pair of neutral Ge and Rb atoms in vacuum, classical trajectories on the repulsive branch of the lowest potential curve found, at the stated c.m. energy / scalar-relativistic Hartree-Fock (remark: not checked against measurements) / σMT(E = 100 eV): 4.52 Å² / σMT(E = 300 eV): 2.65 Å² / σMT(E = 1000 eV): 1.43 Å² / σMT(E = 3000 eV): 0.748 Å²
bare TiN(100), reaction [C6H13S]* + MoCl5 → Cl* + [C6H13S]MoCl4 at a full inhibitor layer of hexanethiol (bound by HexSH → C6H13S* + ½ H2; 5.6 per nm²), 1.78 nm² cell, gas at 10 Pa / transition-state theory on r2SCAN+rVV10 (remark: not checked against measurements; a higher saddle may lie on the way; from a constrained structure, not a true saddle; with estimated vibrations) / log10 γ (γ = reaction probability per collision) at 400 °C: -16.3
gaseous HI, name: hydrogen iodide / ωB97M-V//ωB97X-D3(BJ) / I 5p contribution to the orbital occupied by the extra electron in the fragmented anion: 60 % / H 1s contribution to the orbital occupied by the extra electron in the fragmented anion: 34 % / contribution from outside the free atoms' occupied shells to the added electron's orbital in the fragmented anion: 5 % / RMS radius of the excess-electron orbital in the fragmented anion: 2.0 Å
Mo((CH3)3CN)2Cl2/purge/H2O/purge sequence for thermal ALD of Mo on Mo(110), doses: 10 Pa for 2 s then 100 Pa for 10 s, with 5 s purges / a mean-field microkinetic model on RPBE//rev-vdW-DF2 (worse than guessing on published processes) (remark: this model missed its lab check; the model has no sink for the precursor's carbon, so any that stays limits growth; saturation is unsure, as dense layers rebuild the surface; no growth of Mo, with solid C favoured; that may be false, as this functional puts deposition too far uphill) / net per-cycle Mo growth at 100 °C: 0.00 atoms/nm² / net per-cycle Mo growth at 200 °C: 0.00 atoms/nm² / net per-cycle Mo growth at 300 °C: 0.00 atoms/nm²